Computed values

an extra Be atom in amorphous W39Si23N38, relaxed from the largest voids, mean over sites | DFT-r2SCAN (remark: a learned potential made the glass) | magnetic moment of Be at the easiest hop's saddle 0 μB | dNN(Be) at the saddle point of the lowest-barrier hop 1.63 Å
amorphous SiO2 with 4.1 OH/nm², band of the bend of OH bonded to Si (the highest in wavenumber of 3 such; one mode per cell) at the reacting site before the step O-H* + (O)2Hf(NEtMe)2* → (O)3Hf(NEtMe)* + HNEtMe (earlier: Hf(NEtMe)4 binds at O-H and loses NEtMe as HNEtMe, then the grafted group loses NEtMe as HNEtMe to another O-H), in-plane cell area of 1.5 nm² | DFT-PBEsol (remark: not checked against measurements; one small patch, and a learned potential made the glass; rough, from few k-points) | IR intensity per cell summed over both in-plane directions 120 km/mol